Computed values

* In3PSb2 (I-4m2): B3LYP calculated band gap 0.35 eV
* Sc₂GaAlO₆ (P6̄m2), P = 16 GPa: GW (G0W0@PBE) calculated band gap 5.92 eV
* IrRh₂Al₃ (Cmmm): PW91 calculated band gap 0.00 eV
* Ba₂SrTi₃O₉ (Pm), ε_biax = +2.4% in the (001) plane, all other strains zero: DFT-LDA calculated band gap 1.92 eV
* Sc₂InGaO₆ (P3̄m1), ε_biax = +2% in the (0001) plane, all other strains zero: DFT (PBE) calculated band gap 1.89 eV
* rhombohedral BTO: vdW-DF-cx calculated band gap 2.20 eV; vs measured: BaTiO3 (P4mm): band gap = 3.3 eV (n-type)
* In₂GeHfO₇ (Cm): HSE06@PBE calculated band gap 4.14 eV
* HfSnO₄ (Cmmm): HSE06 hybrid DFT calculated band gap 4.05 eV
* Ca₂ZrSnO₆ (P4/mmm): DFT (PBEsol) calculated band gap 3.48 eV
* Pb₃HfZr₂O₉ (P3m1): HSE06@PBE calculated band gap 4.11 eV
* Cd₃ZnI₈, nanosheet: r2SCAN meta-GGA calculated band gap 2.77 eV
* In3As2Sb (I-4m2): PBE0 calculated band gap 0.75 eV